Crystal & Space group & Theory & Result \\
\hline
Cu$_5$S$_2$Se$_2$ & Cm & DFT (r2SCAN) & heat of formation -0.2 eV/atom \\
C$_3$NTi$_8$ & P6$_3$mc & DFT (r2SCAN) & worst-axis ρ$_{0λ}$ 28.8 ×10⁻¹⁶ Ω m² \\
As$_4$Ca$_2$Ir$_3$Pd & P$\bar{4}$m2 & DFT (r2SCAN) & V/N 18 Å3/atom \\
Ni$_2$S$_4$Tl$_2$U & C2/m & hybrid DFT (HSE06) & calculated band gap E$_g$ 1.4 eV \\